dissociation of adsorbed NH3 into adsorbed NH2 and H on Ru(10-15) with 1.8 preadsorbed ethylbenzene molecules per nm², 1.69 nm² cell, PhEt: ethylbenzene by harmonic transition-state theory on r2SCAN+rVV10//rev-vdW-DF2 (remark: the same calculation in rev-vdW-DF2 missed its lab check on clean surfaces' barriers; any barrier to entering the layer is left out) => log10 of the reactive sticking coefficient at 300 °C, neglecting site blocking by the layer -1.4
decomposition of adsorbed RhCl(PF3)2 to adsorbed RhCl(PF3) and adsorbed PF3 on Rh(211) with 5.6 preadsorbed Cl atoms per nm², slab area 1.78 × 10⁻¹⁴ cm² per cell by harmonic transition-state theory on r2SCAN+rVV10//rev-vdW-DF2 (remark: the same calculation in rev-vdW-DF2 missed its lab check on clean surfaces' barriers; the slab's lower magnetic state isn't used; may be too fast, as any rise to the separated fragments isn't counted) => log10 of the reactive sticking coefficient at 300 °C, neglecting site blocking by the layer 0.0
decomposition of adsorbed Al(CH3)3 to adsorbed Al(CH3)2 and adsorbed CH3 on Mo(110) with 5.3 preadsorbed Cl atoms per nm², slab area 1.12 × 10⁻¹⁴ cm² per cell by harmonic transition-state theory on r2SCAN+rVV10//rev-vdW-DF2 (remark: the same calculation in rev-vdW-DF2 missed its lab check on clean surfaces' barriers; the layer rearranges into a higher form than its reference, and a lower one may exist; may be too fast, as any rise to the separated fragments isn't counted) => log10 of the reactive sticking coefficient at 300 °C, neglecting site blocking by the layer 0.0
dissociation of adsorbed SiH3N(CH3)2 into adsorbed SiH2N(CH3)2 and H on CH2CHCH2-precovered Co/Si-terminated CoSi(100) (3.4 CH2CHCH2/nm²), slab area 1.17 × 10⁻¹⁴ cm² per cell by harmonic transition-state theory on rev-vdW-DF2 (remark: this method missed its lab check on clean surfaces' barriers; the barrier may be too high, as the path starts above the reactants' lowest state; the layer rearranges into a higher form than its reference, and a lower one may exist; may be too fast, as any rise to the separated fragments isn't counted) => log10 of the reactive sticking coefficient at 300 °C, neglecting site blocking by the layer -2.0